First-principles data

[at 0 K, r²SCAN+rVV10] NaNbOF4 (C2, No. 5): largest clamped Pockels coefficient r = 29.07 pm/V, largest clamped n³r = 152.8 pm/V, clamped n³r over the permittivity along the field in the best direction = 14.59 pm/V
[at 0 K, the Pockels tensor] AuAlGeSe4 (Pccm, No. 49): largest clamped Pockels coefficient r = 0.00 pm/V, largest clamped n³r over the permittivity along the field = 0.00 pm/V, clamped n³r in the best direction = 0.0 pm/V
[at 0 K, r²SCAN] tetragonal silicon(IV) sulfide: largest clamped Pockels coefficient r = 2.80 pm/V, clamped n³r in the best direction = 29.9 pm/V, largest clamped n³r over the permittivity along the field = 4.29 pm/V
[at 0 K, r²SCAN] LiPN2 (I-42d): largest clamped Pockels coefficient r = 0.81 pm/V, clamped n³r over the permittivity along the field in the best direction = 0.81 pm/V, largest clamped n³r = 6.5 pm/V
[at 0 K, r²SCAN] sodium vanadium tungsten oxide NaVWO6 (R3, No. 146): largest clamped Pockels coefficient r = 35.51 pm/V, clamped n³r in the best direction = 417.1 pm/V, largest clamped n³r over the permittivity along the field = 20.91 pm/V
[at 0 K, the Pockels tensor] Tl3(CO3)F (P6_3/m, No. 176): largest clamped Pockels coefficient r = 0.00 pm/V, clamped n³r over the permittivity along the field in the best direction = 0.00 pm/V, largest clamped n³r = 0.00 pm/V
[at 0 K, LDA] Be7NbO9F (P2, No. 3): largest clamped Pockels coefficient r = 71.48 pm/V, largest clamped n³r = 695.0 pm/V, largest clamped n³r over the permittivity along the field = 20.34 pm/V
[at 0 K, r²SCAN+rVV10] lead hafnium oxide (PbHfO3) (R3c, No. 161): largest clamped Pockels coefficient r = 13.64 pm/V, largest clamped n³r = 174.3 pm/V, clamped n³r over the permittivity along the field in the best direction = 3.28 pm/V
[at 0 K, r²SCAN] Rb3WO3F3 (R3, No. 146): largest clamped Pockels coefficient r = 3.28 pm/V, clamped n³r in the best direction = 11.4 pm/V, largest clamped n³r over the permittivity along the field = 1.63 pm/V
[at 0 K, r²SCAN] potassium sodium niobium oxide KNa2NbO4 (I-42m, No. 121): largest clamped Pockels coefficient r = 1.60 pm/V, largest clamped n³r over the permittivity along the field = 0.84 pm/V, clamped n³r in the best direction = 7.1 pm/V
[at 0 K, r²SCAN] LaTiSbO6 (P312, No. 149): largest clamped Pockels coefficient r = 3.82 pm/V, clamped n³r in the best direction = 34.5 pm/V, largest clamped n³r over the permittivity along the field = 1.53 pm/V
[at 0 K, r²SCAN] vanadium dioxide fluoride (VO2F) (P2_1, No. 4): largest clamped Pockels coefficient r = 68.41 pm/V, clamped n³r in the best direction = 876.7 pm/V, largest clamped n³r over the permittivity along the field = 35.78 pm/V
[at 0 K, r²SCAN] silver cadmium vanadium oxide AgCdVO4 (Cc, No. 9): largest clamped Pockels coefficient r = 2.54 pm/V, largest clamped n³r = 25.3 pm/V, clamped n³r over the permittivity along the field in the best direction = 2.00 pm/V
[at 0 K, the Pockels tensor] BaSr2PbSe4 (Pmmm): largest clamped Pockels coefficient r = 0.00 pm/V, largest clamped n³r over the permittivity along the field = 0.00 pm/V, clamped n³r in the best direction = 0.0 pm/V
[at 0 K, r²SCAN] barium beryllium sulfide BaBeS2 (I-42d, No. 122): largest clamped Pockels coefficient r = 1.52 pm/V, clamped n³r in the best direction = 18.8 pm/V, largest clamped n³r over the permittivity along the field = 1.41 pm/V
[at 0 K, the Pockels tensor] CsH3P2O6 (P-1, No. 2): largest clamped Pockels coefficient r = 0.00 pm/V, largest clamped n³r over the permittivity along the field = 0.00 pm/V, clamped n³r in the best direction = 0.0 pm/V